Within DFT-r2SCAN, ordered Ba$_{0.5}$Sr$_{0.5}$Si$_{2}$ in P6/mmm, No. 191 is found to have a net magnetization of 0.00 μ_B/atom.